DFT results

zinc-blende ZnSe, lead substitutional on zinc, charge +2, atom: Zn with 4 Se at 2.42 to 2.53 Å, 4.1 Å from the defect
functional: PBEsol ΔSCF on r²SCAN geometries
remark: such values missed their lab check, which had only other elements
core-level Zn 2p binding-energy shift (relative to the perfect crystal): 0.67 eV

amorphous In-Zn oxide (In:Zn = 1:1), Zn atom (neighbours O at 1.90, 1.92 and 2.01 Å; H at 1.66 Å; nearest metal Zn at 2.98 Å; 1.66 Å from the defect) at an O vacancy holding two H (charge +2; as one H on metal and a hydroxyl; the missing O was bonded to 3 In and 1 Zn; nearest metals Zn at 1.8 Å, In at 2.2 Å, In at 2.3 Å, In at 2.8 Å and In at 3.0 Å)
functional: r²SCAN ΔSCF
remark: not checked against measurements; a learned potential made the glass; without the cell's charged background, about 0.2 eV higher per unit of positive charge
core-level Zn 2p binding-energy shift (relative to its element's mean in the defect-free film): 0.92 eV

non-crystalline In-Zn oxide of metal composition In:Zn = 1:2, Zn atom (neighbours O at 1.85, 1.87 and 2.02 Å; nearest metal Zn at 2.75 Å; 2.18 Å from the defect) at an O vacancy (charge +2; the missing O was bonded to 3 Zn; nearest metals Zn at 2.1 Å, Zn at 2.2 Å, Zn at 2.8 Å, Zn at 2.8 Å and Zn at 3.2 Å)
functional: HSE06 ΔSCF on r²SCAN geometries
remark: not checked against measurements; a learned potential made the glass; without the cell's charged background, about 0.2 eV higher per unit of positive charge
core-level Zn 2p binding-energy shift (relative to its element's mean in the defect-free film): 1.41 eV

amorphous oxide with a metal composition of In:Ga:Zn = 1:1:4, nearest metal to an H on metal at an O vacancy holding two H (charge 0)
functional: HSE06 ΔSCF on r²SCAN geometries
remark: not checked against measurements; a learned potential made the glass; some sites include a lasting rearrangement of the glass
core-level Zn 2p binding-energy shift (relative to its element's mean in the defect-free film, highest of 7 sites where that is Zn): 0.48 eV
scatter (1σ) of the core-level Zn 2p binding-energy shift (over 7 sites where that is Zn): 0.25 eV

amorphous In-Ga-Zn oxide (In:Ga:Zn = 3:2:1), Zn atom (with a share of the trapped electrons; neighbours O at 1.91, 1.97 and 2.06 Å; nearest metal Ga at 2.52 Å; 2.91 Å from the defect) at interstitial H (charge -1; as a hydroxyl; nearest metals Ga at 2.4 Å, In at 2.8 Å, Zn at 2.9 Å, Zn at 3.0 Å and Ga at 3.6 Å)
functional: HSE06 ΔSCF on r²SCAN geometries
remark: not checked against measurements; a learned potential made the glass; it may ionize in a larger cell; metals trap two of the electrons, and in HSE06 such forms are almost never as stable as charge +1; includes a lasting rearrangement of the glass; without the cell's charged background, about 0.2 eV higher per unit of positive charge
core-level Zn 2p binding-energy shift (relative to its element's mean in the defect-free film): -0.42 eV

amorphous Ga-Zn oxide (Ga:Zn = 1:1), Zn atom (with a share of the trapped electrons; neighbours O at 1.95, 1.98 and 2.03 Å; nearest metal Zn at 2.48 Å; 2.08 Å from the defect) at an O vacancy (charge 0; the missing O was bonded to 1 Ga and 3 Zn; nearest metals Zn at 1.4 Å, Zn at 1.8 Å, Zn at 2.1 Å, Ga at 2.2 Å and Ga at 3.5 Å)
functional: HSE06 ΔSCF on r²SCAN geometries
remark: not checked against measurements; a learned potential made the glass
core-level Zn 2p binding-energy shift (relative to its element's mean in the defect-free film): -0.12 eV

non-crystalline Ga-Zn oxide of metal composition Ga:Zn = 5:1, metal with a share of the trapped electrons at interstitial H (charge -1; with two electrons trapped on metals)
functional: r²SCAN ΔSCF
remark: not checked against measurements; a learned potential made the glass; without the cell's charged background, about 0.2 eV higher per unit of positive charge; some sites may ionize in a larger cell; most sites include a lasting rearrangement of the glass
core-level Zn 2p binding-energy shift (relative to its element's mean in the defect-free film, mean over 9 sites where that is Zn): -0.09 eV
core-level Zn 2p binding-energy shift (relative to its element's mean in the defect-free film, lowest of 9 sites where that is Zn): -0.68 eV
core-level Zn 2p binding-energy shift (relative to its element's mean in the defect-free film, highest of 9 sites where that is Zn): 0.76 eV

amorphous oxide with a metal composition of In:Ga:Zn = 5:1:6, Zn atom (with a share of the trapped electrons; neighbours O at 1.97, 1.98 and 2.06 Å; nearest metal In at 2.60 Å; 1.74 Å from the defect) at an O vacancy (charge 0; the missing O was bonded to 1 In and 2 Zn; nearest metals In at 1.3 Å, Zn at 1.7 Å, Zn at 2.7 Å, Zn at 2.8 Å and Zn at 3.2 Å)
functional: HSE06 ΔSCF on r²SCAN geometries
remark: not checked against measurements; a learned potential made the glass; includes a lasting rearrangement of the glass
core-level Zn 2p binding-energy shift (relative to its element's mean in the defect-free film): 0.12 eV

amorphous In-Zn oxide (In:Zn = 2:1), Zn atom (neighbours O at 1.87, 1.98, 2.08 and 2.11 Å; nearest metal Zn at 2.71 Å), defect-free, quenched sample 6
functional: LAK ΔSCF on r²SCAN geometries
remark: not checked against measurements; a learned potential made the glass
core-level Zn 2p binding-energy shift (relative to its element's mean in the defect-free film): 0.25 eV

a-SiO2-coated a-InGaZnO4, Zn atom (bonded to 3 O at 2.00 to 2.07 Å and 1 S at 2.56 Å; bonded to the added S; 2.7 Å into the amorphous InGaZnO4 from the interface) at an O vacancy with added S (charge 0; 1.5 Å into the amorphous InGaZnO4 from the interface) in a stack
functional: r²SCAN ΔSCF on HSE06 geometries
remark: atoms' shifts narrowly missed their lab check; one small model of the interface
core-level Zn 2p binding-energy shift (relative to the same atom without the defect): -0.12 eV